According to r2SCAN meta-GGA, cubic HfZr3N in Pm-3m, no. 221 has a λ_dip (reflectance) of 460 nm and a reflectance at the dip minimum of 50 %.
At the r2SCAN meta-GGA level, rhombohedral Sc5N4 in R-3m, no. 166 shows a λ_dip (reflectance) of 550 nm and a reflectance at the dip minimum of 13 %.
According to r2SCAN meta-GGA, tetragonal SrMgZnSn2 in P4/nmm, no. 129 has a λ_dip (reflectance) of 700 nm and a reflectance at the dip minimum of 44 %.
According to r2SCAN meta-GGA, hexagonal LaPdPb in P-62m, no. 189 has a λ_dip (reflectance) of 440 nm and a reflectance at the dip minimum of 43 %.
According to r2SCAN meta-GGA, tetragonal Y2CuZn7 in P-4m2, no. 115 has a λ_dip (reflectance) of 430 nm and a reflectance at the dip minimum of 37 %.
According to r2SCAN meta-GGA, tetragonal Mg4IrZn in I4/mcm, no. 140 has a λ_dip (reflectance) of 400 nm and a reflectance at the dip minimum of 52 %.
According to r2SCAN meta-GGA, Mg4Ir7Si6 in Im-3m has a λ_dip (reflectance) of 490 nm and a reflectance at the dip minimum of 36 %.
At the r2SCAN meta-GGA level, orthorhombic Sc2HfCu4Ge4 in Immm, no. 71 shows a λ_dip (reflectance) of 730 nm and a reflectance at the dip minimum of 47 %.
At the r2SCAN meta-GGA level, tetragonal Hf2TiInC in P4/mmm, no. 123 shows a λ_dip (reflectance) of 690 nm and a reflectance at the dip minimum of 40 %.
According to r²SCAN+rVV10, rhombohedral Ba8Rh3Pt in R-3m, no. 166 has a λ_dip (reflectance) of 410 nm and a reflectance at the dip minimum of 36 %.
According to r2SCAN meta-GGA, ScTaPt4 in C2/m has a λ_dip (reflectance) of 630 nm and a reflectance at the dip minimum of 47 %.
According to r2SCAN meta-GGA, rhombohedral Sc4Ru3Ag in R-3m, no. 166 has a λ_dip (reflectance) of 410 nm and a reflectance at the dip minimum of 38 %.
At the r2SCAN meta-GGA level, monoclinic Sc4NBrCl4 in C2/m, no. 12 shows a λ_dip (reflectance) of 650 nm and a reflectance at the dip minimum of 30 %.
At the r2SCAN meta-GGA level, hexagonal EuZnPH in P63mc, no. 186 shows a λ_dip (reflectance) of 690 nm and a reflectance at the dip minimum of 23 %.
At the r2SCAN meta-GGA level, orthorhombic Ti2NiPt in Pmmn, no. 59 shows a λ_dip (reflectance) of 530 nm and a reflectance at the dip minimum of 51 %.
According to r2SCAN meta-GGA, cubic PrRh3C in Pm-3m, no. 221 has a λ_dip (reflectance) of 670 nm and a reflectance at the dip minimum of 49 %.
At the r2SCAN meta-GGA level, tetragonal Cu2AuGeSe4 in I-42m, no. 121 shows a λ_dip (reflectance) of 570 nm and a reflectance at the dip minimum of 22 %.
According to r2SCAN meta-GGA, tetragonal BaNbRhAs2 in I-4m2, no. 119 has a λ_dip (reflectance) of 700 nm and a reflectance at the dip minimum of 34 %.
At the r2SCAN meta-GGA level, orthorhombic Mg5HfIn6 in Immm, no. 71 shows a λ_dip (reflectance) of 570 nm and a reflectance at the dip minimum of 68 %.
At the r2SCAN meta-GGA level, SrCu2Zn4 in I4/mmm shows a λ_dip (reflectance) of 470 nm and a reflectance at the dip minimum of 52 %.
According to r2SCAN meta-GGA, Sc3CoB7 in Cmcm has a λ_dip (reflectance) of 510 nm and a reflectance at the dip minimum of 41 %.
According to r2SCAN meta-GGA, PaIrPd2 in P4/mmm has a λ_dip (reflectance) of 430 nm and a reflectance at the dip minimum of 49 %.
At the r2SCAN meta-GGA level, rhombohedral Mg4CuZn2 in R-3m, no. 166 shows a λ_dip (reflectance) of 700 nm and a reflectance at the dip minimum of 65 %.
At the r²SCAN+rVV10 level, InSnTe2 in R-3m shows a λ_dip (reflectance) of 420 nm and a reflectance at the dip minimum of 57 %.
According to r2SCAN meta-GGA, orthorhombic Mg6Rh in Cmcm, no. 63 has a λ_dip (reflectance) of 540 nm and a reflectance at the dip minimum of 67 %.
At the r2SCAN meta-GGA level, Sr2NiAs3 in Fmmm shows a λ_dip (reflectance) of 400 nm and a reflectance at the dip minimum of 33 %.
According to r2SCAN meta-GGA, hexagonal La3RuTl in P63/m, no. 176 has a λ_dip (reflectance) of 530 nm and a reflectance at the dip minimum of 47 %.
According to r2SCAN meta-GGA, cubic AuGaSn in F-43m, no. 216 has a λ_dip (reflectance) of 400 nm and a reflectance at the dip minimum of 59 %.
According to r2SCAN meta-GGA, rhombohedral BaPtSn2 in R-3m, no. 166 has a λ_dip (reflectance) of 520 nm and a reflectance at the dip minimum of 36 %.
At the r2SCAN meta-GGA level, trigonal Sr2ScS3 in P-3m1, no. 164 shows a λ_dip (reflectance) of 580 nm and a reflectance at the dip minimum of 3 %.
At the r2SCAN meta-GGA level, hexagonal V4GeC2S in P-6m2, no. 187 shows a λ_dip (reflectance) of 410 nm and a reflectance at the dip minimum of 39 %.
At the r2SCAN meta-GGA level, Ta4AuZnC2 in P-6m2 shows a λ_dip (reflectance) of 420 nm and a reflectance at the dip minimum of 43 %.